DFT results

a bilayer of GaSe-type GaInSe2 (Se-Ga-In-Se from the bottom) on SnSe2 midway between AbC AccA and AbC BaaB stacking (stacking listed bottom to top, anions in uppercase, layers strained to a common in-plane lattice constant) was studied in rev-vdW-DF2 (remark: not checked against measurements), where its potential step (top vacuum minus bottom vacuum) equals -131.3 mV.